At the hybrid DFT (HSE06) level, the boron–vacancy complex (B_Mg–Vac_O) in rock salt magnesium monoxide (energetically preferred configuration in each charge state) (remark: the supercell may bias an open shell's anisotropy; not checked against measurements) shows a lowest principal value of the force dipole tensor at defect charge q = +2, Fermi level at the top of the valence band (positive when it dilates the crystal) of 3.0 eV, an intermediate principal value of the elastic dipole tensor (positive = expansive) for charge state +2, Fermi level at the VBM of 5.1 eV and a highest principal component of the elastic dipole tensor, P_max (charge state +2, Fermi level at the valence band maximum, positive for expansion of the host) of 10.4 eV.
According to hybrid DFT (HSE06), copper at the germanium position (Cu_Ge) in rutile germanium(IV) oxide (energetically preferred configuration in each charge state) (remark: the supercell may bias an open shell's anisotropy; not checked against measurements) has a P_min (q = 0), lowest principal value of the elastic dipole tensor Pij (P > 0 for expansion) of 2.7 eV, an intermediate principal elastic dipole component, charge 0 (sign convention: positive = expansive) of 5.1 eV and an elastic dipole tensor, max. principal value (q = 0, > 0 for expansion) of 7.7 eV.
At the DFT (r2SCAN) level, beryllium at the gallium position (Be_Ga) in monoclinic gallium sesquioxide (energetically preferred configuration in each charge state) (remark: not checked against measurements) shows a lowest principal value of the force dipole tensor at defect charge q = -1, Fermi level at the top of the valence band (positive when it dilates the crystal) of -9.0 eV, an intermediate principal value of the elastic dipole tensor (positive = expansive) for charge state -1, Fermi level at the VBM of -8.8 eV and a highest principal component of the elastic dipole tensor, P_max (charge state -1, Fermi level at the valence band maximum, positive for expansion of the host) of -6.4 eV.
At the hybrid DFT (HSE06) level, the boron–boron complex (B_Si–B_Si) in 4H-carborundum [P6₃mc, No. 186] (energetically preferred configuration in each charge state) (remark: the pair may not be bound; not checked against measurements) shows a lowest principal value of the force dipole tensor at defect charge q = -2, Fermi level at the top of the valence band (positive when it dilates the crystal) of -20.6 eV, an intermediate principal value of the elastic dipole tensor (positive = expansive) for charge state -2, Fermi level at the VBM of -20.2 eV and a highest principal component of the elastic dipole tensor, P_max (charge state -2, Fermi level at the valence band maximum, positive for expansion of the host) of -11.8 eV.
According to DD-r2SCAN, rhodium at an interstitial site (Rhᵢ) in diamond cubic elemental silicon [Fd-3m, No. 227] (energetically preferred configuration in each charge state) has a P_min (q = 0), lowest principal value of the elastic dipole tensor Pij (P > 0 for expansion) of 0.3 eV, an intermediate principal elastic dipole component, charge 0 (sign convention: positive = expansive) of 2.1 eV and an elastic dipole tensor, max. principal value (q = 0, > 0 for expansion) of 4.4 eV.
According to hybrid DFT (HSE06), tin at the lanthanum position (Sn_La) in hexagonal lanthanum sesquioxide (energetically preferred configuration in each charge state) (remark: not checked against measurements) has a lowest principal value of the force dipole tensor at defect charge q = -1, Fermi level at the top of the valence band (positive when it dilates the crystal) of 1.2 eV, an intermediate principal value of the elastic dipole tensor (positive = expansive) for charge state -1, Fermi level at the VBM of 3.0 eV and a highest principal component of the elastic dipole tensor, P_max (charge state -1, Fermi level at the valence band maximum, positive for expansion of the host) of 3.0 eV.
According to DFT-PBEsol, a substitutional germanium impurity (Ge_Ru) in hexagonal close-packed elemental ruthenium (remark: this method missed its lab check) has a lowest eigenvalue of the elastic dipole tensor (positive for lattice expansion) of 1.1 eV, a P2, elastic dipole tensor eigenvalue with P1 ≤ P2 ≤ P3 (positive for expansion) of 1.1 eV and a highest principal component of the elastic dipole tensor, P_max (positive for expansion of the host) of 3.9 eV.
At the DD-r2SCAN level, the nitrogen–fluorine complex (N_Ge–Fᵢ) in alpha-germanium (energetically preferred configuration in each charge state) shows a P_min (q = 0), lowest principal value of the elastic dipole tensor Pij (P > 0 for expansion) of -12.0 eV, an intermediate principal elastic dipole component, charge 0 (sign convention: positive = expansive) of -10.8 eV and an elastic dipole tensor, max. principal value (q = 0, > 0 for expansion) of 13.2 eV.
According to hybrid DFT (HSE06), Ta on Si's site in beta-Si3N4 [P63/m] (in its lowest form at each charge) (remark: the supercell may bias an open shell's anisotropy; not checked against measurements) has a P_min (q = 0), lowest principal value of the elastic dipole tensor Pij (P > 0 for expansion) of 9.0 eV, an intermediate principal elastic dipole component, charge 0 (sign convention: positive = expansive) of 18.7 eV and an elastic dipole tensor, max. principal value (q = 0, > 0 for expansion) of 23.1 eV.
According to DFT (r2SCAN), the nitrogen–vacancy complex (N_O–Vac_O) in theta-aluminum(III) oxide (energetically preferred configuration in each charge state) (remark: not checked against measurements) has a lowest principal value of the force dipole tensor at defect charge q = +1, Fermi level at the top of the valence band (positive when it dilates the crystal) of 1.2 eV, an intermediate principal value of the elastic dipole tensor (positive = expansive) for charge state +1, Fermi level at the VBM of 3.5 eV and a highest principal component of the elastic dipole tensor, P_max (charge state +1, Fermi level at the valence band maximum, positive for expansion of the host) of 9.1 eV.
According to hybrid DFT (HSE06), ruthenium at the tin position (Ru_Sn) in cassiterite (tin(IV) oxide) (energetically preferred configuration in each charge state) (remark: the supercell may bias an open shell's anisotropy; not checked against measurements) has a P_min (q = 0), lowest principal value of the elastic dipole tensor Pij (P > 0 for expansion) of -6.2 eV, an intermediate principal elastic dipole component, charge 0 (sign convention: positive = expansive) of -6.0 eV and an elastic dipole tensor, max. principal value (q = 0, > 0 for expansion) of -5.0 eV.
At the DD-r2SCAN level, copper at an interstitial site (Cuᵢ) in low quartz (silicon(IV) oxide) (energetically preferred configuration in each charge state) (remark: not checked against measurements) shows a lowest principal value of the force dipole tensor at defect charge q = +1, Fermi level at the top of the valence band (positive when it dilates the crystal) of 0.5 eV, an intermediate principal value of the elastic dipole tensor (positive = expansive) for charge state +1, Fermi level at the VBM of 0.9 eV and a highest principal component of the elastic dipole tensor, P_max (charge state +1, Fermi level at the valence band maximum, positive for expansion of the host) of 4.3 eV.
According to hybrid DFT (HSE06), ruthenium at the hafnium position (Ru_Hf) in monoclinic hafnium(IV) oxide (energetically preferred configuration in each charge state) (remark: the supercell may bias an open shell's anisotropy; not checked against measurements) has a lowest principal value of the force dipole tensor at defect charge q = +1, Fermi level at the top of the valence band (positive when it dilates the crystal) of -13.3 eV, an intermediate principal value of the elastic dipole tensor (positive = expansive) for charge state +1, Fermi level at the VBM of -3.1 eV and a highest principal component of the elastic dipole tensor, P_max (charge state +1, Fermi level at the valence band maximum, positive for expansion of the host) of 3.9 eV.
According to DFT-PBEsol, interstitial vanadium (V, which isn't a vacancy) in C [Fd-3m] (in the lowest form on its migration path) (remark: a rival form or path lies close; the same calculation in r2SCAN missed its lab check) has a P_min (q = 0), lowest principal value of the elastic dipole tensor Pij (P > 0 for expansion) of 21.3 eV, an intermediate principal elastic dipole component, charge 0 (sign convention: positive = expansive) of 45.1 eV and an elastic dipole tensor, max. principal value (q = 0, > 0 for expansion) of 90.0 eV.
At the DFT-PBEsol level, the tungsten–vacancy complex (W_Au–Vac_Au) in face-centered cubic gold (in the lowest-lying minimum on its diffusion path) (remark: this method missed its lab check) shows a lowest eigenvalue of the elastic dipole tensor (positive for lattice expansion) of -9.3 eV, a P2, elastic dipole tensor eigenvalue with P1 ≤ P2 ≤ P3 (positive for expansion) of -8.9 eV and a highest principal component of the elastic dipole tensor, P_max (positive for expansion of the host) of -8.9 eV.
According to hybrid DFT (HSE06), hydrogen at an interstitial site (Hᵢ) in zinc blende gallium(III) antimonide [F-43m, No. 216] (energetically preferred configuration in each charge state) (remark: not checked against measurements) has a lowest principal value of the force dipole tensor at defect charge q = +1, Fermi level at the top of the valence band (positive when it dilates the crystal) of 4.5 eV, an intermediate principal value of the elastic dipole tensor (positive = expansive) for charge state +1, Fermi level at the VBM of 4.5 eV and a highest principal component of the elastic dipole tensor, P_max (charge state +1, Fermi level at the valence band maximum, positive for expansion of the host) of 7.2 eV.
At the DFT (r2SCAN) level, the nitrogen–hydrogen complex (N_P–Hᵢ) in zinc blende gallium monophosphide [F-43m, No. 216] (energetically preferred configuration in each charge state) (remark: not checked against measurements) shows a P_min (q = 0), lowest principal value of the elastic dipole tensor Pij (P > 0 for expansion) of -8.2 eV, an intermediate principal elastic dipole component, charge 0 (sign convention: positive = expansive) of -8.2 eV and an elastic dipole tensor, max. principal value (q = 0, > 0 for expansion) of 5.9 eV.
At the DFT (r2SCAN) level, hydrogen at an interstitial site (Hᵢ) in monoclinic zirconium(IV) oxide (energetically preferred configuration in each charge state) (remark: not checked against measurements) shows a lowest principal value of the force dipole tensor at defect charge q = +1, Fermi level at the top of the valence band (positive when it dilates the crystal) of -2.4 eV, an intermediate principal value of the elastic dipole tensor (positive = expansive) for charge state +1, Fermi level at the VBM of 0.2 eV and a highest principal component of the elastic dipole tensor, P_max (charge state +1, Fermi level at the valence band maximum, positive for expansion of the host) of 5.1 eV.
At the hybrid DFT (HSE06) level, bismuth at the zinc position (Bi_Zn) in wurtzite zinc monoxide (energetically preferred configuration in each charge state) (remark: not checked against measurements) shows a lowest principal value of the force dipole tensor at defect charge q = +3, Fermi level at the top of the valence band (positive when it dilates the crystal) of 16.3 eV, an intermediate principal value of the elastic dipole tensor (positive = expansive) for charge state +3, Fermi level at the VBM of 23.6 eV and a highest principal component of the elastic dipole tensor, P_max (charge state +3, Fermi level at the valence band maximum, positive for expansion of the host) of 23.6 eV.
At the DD-r2SCAN level, the hydrogen–hydrogen complex (Hᵢ–Hᵢ) in rhombohedral lanthanum aluminium oxide [R-3c, No. 167] (energetically preferred configuration in each charge state) (remark: rough, as the host's stress is far from linear; not checked against measurements) shows a P_min (q = 0), lowest principal value of the elastic dipole tensor Pij (P > 0 for expansion) of 3.8 eV, an intermediate principal elastic dipole component, charge 0 (sign convention: positive = expansive) of 12.0 eV and an elastic dipole tensor, max. principal value (q = 0, > 0 for expansion) of 15.5 eV.
According to DFT (r2SCAN), the boron–vacancy complex (B_Ge–Vac_Si) in zinc blende SiGe [F-43m, No. 216] (ordered alloy, lowest-energy configuration for each charge state) (remark: not checked against measurements) has a lowest principal value of the force dipole tensor at defect charge q = +1, Fermi level at the top of the valence band (positive when it dilates the crystal) of -14.8 eV, an intermediate principal value of the elastic dipole tensor (positive = expansive) for charge state +1, Fermi level at the VBM of -14.8 eV and a highest principal component of the elastic dipole tensor, P_max (charge state +1, Fermi level at the valence band maximum, positive for expansion of the host) of -0.7 eV.
At the hybrid DFT (HSE06) level, the vacancy–vacancy complex (Vac_Ca–Vac_F) in α-calcium difluoride (energetically preferred configuration in each charge state) (remark: the supercell may bias an open shell's anisotropy; not checked against measurements) shows a lowest principal value of the force dipole tensor at defect charge q = -2, Fermi level at the top of the valence band (positive when it dilates the crystal) of 9.5 eV, an intermediate principal value of the elastic dipole tensor (positive = expansive) for charge state -2, Fermi level at the VBM of 10.1 eV and a highest principal component of the elastic dipole tensor, P_max (charge state -2, Fermi level at the valence band maximum, positive for expansion of the host) of 10.1 eV.
At the DFT-PBEsol level, the cobalt–vacancy complex (Co_Ni–Vac_Ni) in B31 nickel monosilicide (in the lowest-lying minimum on its diffusion path) (remark: a rival form or path lies close; not checked against measurements) shows a lowest eigenvalue of the elastic dipole tensor (positive for lattice expansion) of -8.3 eV, a P2, elastic dipole tensor eigenvalue with P1 ≤ P2 ≤ P3 (positive for expansion) of -6.3 eV and a highest principal component of the elastic dipole tensor, P_max (positive for expansion of the host) of -4.8 eV.
According to DD-r2SCAN, a nitrogen-on-oxygen antisite defect (N_O) in disilicon dinitride oxide [Cmc2₁, No. 36] (energetically preferred configuration in each charge state) (remark: the supercell may bias an open shell's anisotropy; not checked against measurements) has a P_min (q = 0), lowest principal value of the elastic dipole tensor Pij (P > 0 for expansion) of 1.3 eV, an intermediate principal elastic dipole component, charge 0 (sign convention: positive = expansive) of 2.8 eV and an elastic dipole tensor, max. principal value (q = 0, > 0 for expansion) of 4.6 eV.